monoclinic Ta5C3N3 (#12), (101) facet | GGA-PBEsol | surface energy 1.54 J m-2
triclinic Ga9K7S16 (#2) | HSE06 | computed minimum direct band gap 3.62 eV | computed E_gap with SO coupling 3.47 eV
hexagonal GaCo2Fe2Te (#174) | r²SCAN | shear modulus 38 GPa | Young's modulus E 94 GPa
tetragonal MgGeV2O8 (#81) | HSE06 | ΔHf -2.32 eV/atom
orthorhombic Zn3Mg7Cs10As10 (#21) | r²SCAN | D_calc 4.48 g/cc | formation energy with respect to competing phases 10 meV per atom | atomisation energy per atom 2.47 eV/atom
CsRh28Te4 (P4/mmm) | r2SCAN+rVV10 | D_calc 9.93 g/cc | formation energy with respect to competing phases 43 meV per atom | atomisation energy per atom 5.37 eV/atom | density of states at the Fermi level 0.99 per eV per atom
hexagonal AlPtSc (#189) | r²SCAN | transport spin polarization (negative if minority spins dominate) 0.00 % | minimum plasma frequency over all directions 3.57 eV | highest Drude plasma frequency along any direction 5.66 eV | ρ0λ 12.0 10⁻¹⁶ Ω m² | ρλ figure of merit along the optimum axis 7.4 10⁻¹⁶ Ω m² | ρλ along the worst axis 17.4 10⁻¹⁶ Ω m²
tetragonal NbZn2Cd2Li3S8 (#81), (001) facet | r²SCAN | surface energy 0.40 J m-2
trigonal Ti3Te2S4 (#164), (0001) facet | r2SCAN+rVV10 | workfunction 5.77 eV
orthorhombic ZrZn2Rb2SeS4 (#63) | r²SCAN | shear modulus 19 GPa | Young's modulus E 48 GPa
cubic Li3N (#221), interstitial H atom | a hydrogen-like model (on r2SCAN's band mass) (remark: a hydrogen-like estimate) | defect donor level below the conduction band edge 0.13 eV | ionisation energy of the defect's deepest level with respect to the closer band edge 0.13 eV
monoclinic Pd21IrGe8Te6 (#8) | r²SCAN | computed bandgap energy 0.00 eV
Mg5PtV12O36 (P-1), (1-10) surface | r²SCAN | surface energy 0.81 J m-2
rhombohedral Ti6Mg22O27 (#166) | r²SCAN | D_calc 3.97 g/cc | formation energy with respect to competing phases 47 meV per atom | atomisation energy per atom 5.44 eV/atom
triclinic CmHf6TaO16 (#1) | r²SCAN | shear modulus 74 GPa | Young's modulus E 197 GPa
triclinic Be3Zn22S24 (#1), neutral Zn monovacancy | r²SCAN | net moment change per monovacancy (ΔM_vac) 0.00 μ_B
inverse spinel Al2NiO4 (#74) | r2SCAN+U | ΔHf -2.73 eV/atom; vs experiment: Al2NiO4 (Fd-3m): formation enthalpy = -459.25 kcal/mol (298 K)
trigonal TcTaSn16Zr6O48 (#162) | r²SCAN | D_calc 6.66 g/cc | atomisation energy per atom 5.55 eV/atom
orthorhombic Co2FeSi3 (#62), interstitial H atom | r²SCAN | interstitial hydrogen binding energy -0.37 eV | volume change on inserting one H atom 1.7 Å³ | H-induced change in net cell magnetic moment (one atom added) 0.00 μ_B
monoclinic In3AgBa2 (#8) | r²SCAN | average volume per atom 31.7 Å³ per atom
tetragonal Ba2Sr2O7 (#123) | r2SCAN+rVV10 | average volume per atom 15.9 Å³ per atom
triclinic InAg23BAs7S32 (#1) | r2SCANh | average volume per atom 22.3 Å³ per atom
Ti2NF2 (P-3m1) | r²SCAN | K0 65 GPa
trigonal La2BaO2N (#164), (0001) facet | r2SCAN+rVV10 | workfunction 2.90 eV